First-principles data

Formula & Space group & Method & Remark & Result \\
\hline
ScNbGe & P4/nmm & MACE-MPA-0 (machine-learned potential) & doubtful: the cell is unstable against strain in DFT & C11 155.4 GPa; C12 155.3 GPa; C13 61.10 GPa; C33 195.6 GPa; C44 59.64 GPa \\
tetragonal CaAl$_2$Ga$_4$ & I4/mmm, #139 & PET-MAD-S 1.6 (machine-learned potential) & - & C11 41.25 GPa; C12 65.52 GPa; C13 43.86 GPa; C33 86.39 GPa; C44 -42.03 GPa \\
ZrSi3C4 & R3m & GFN1-xTB (tight binding) & doubtful: the cell is unstable against strain in DFT & C11 319.5 GPa; C12 110.3 GPa; C13 81.83 GPa; C33 312.6 GPa; C44 -15.34 GPa \\
rhombohedral InAu$_2$Sb & R$\bar{3}$m, #166 & PET-OMat-S (machine-learned potential) & doubtful: it relaxed to a cell whose proportions differ from the given one's by over 8% & C11 75.61 GPa; C12 53.01 GPa; C13 57.48 GPa; C33 65.00 GPa; C44 21.42 GPa \\
trigonal PbHgSnS$_3$ & P3m1, #156 & MACE-MPA-0 (machine-learned potential) & doubtful: the cell is unstable against strain in DFT & C11 -6.98 GPa; C12 110.7 GPa; C13 30.60 GPa; C33 53.73 GPa; C44 -92.72 GPa \\
Ag2CuAl3 & P-3m1 & PET-OMat-S (machine-learned potential) & doubtful: the cell is unstable against strain in DFT & C11 107.6 GPa; C12 86.62 GPa; C13 75.13 GPa; C33 116.5 GPa; C44 -5.40 GPa \\
tetragonal SnSiAs$_2$ & I$\bar{4}$2d, #122 & DFT (LDA) & doubtful: the cell is unstable against strain in DFT & C11 111.6 GPa; C12 67.47 GPa; C13 39.31 GPa; C33 40.15 GPa; C44 19.25 GPa \\
Cs2BiOF5 & I4mm & MACE-MPA-0 (machine-learned potential) & doubtful: it relaxed to a cell whose proportions differ from the given one's by over 8% & C11 13.65 GPa; C12 14.50 GPa; C13 10.63 GPa; C33 24.14 GPa; C44 5.74 GPa \\
cubic SrY$_2$Se$_4$ & Fd$\bar{3}$m, #227 & PET-OMAD-S (machine-learned potential) & - & C11 33.91 GPa; C12 54.06 GPa; C44 22.28 GPa \\
cubic BaAlZn$_2$ & Fm$\bar{3}$m, #225 & MACE-MPA-0 (machine-learned potential) & - & C11 59.05 GPa; C12 22.89 GPa; C44 -15.56 GPa \\
trigonal Pt$_2$CdB & P$\bar{3}$m1, #164 & DFT-PBEsol & doubtful: the cell is unstable against strain in DFT & C11 147.1 GPa; C12 170.2 GPa; C13 151.3 GPa; C33 270.8 GPa; C44 39.49 GPa \\
tetragonal BaGa$_2$ & I4$_1$/amd, #141 & DFT-PBEsol & doubtful: the cell is unstable against strain in DFT & C11 32.41 GPa; C12 60.12 GPa; C13 22.18 GPa; C33 85.24 GPa; C44 17.50 GPa \\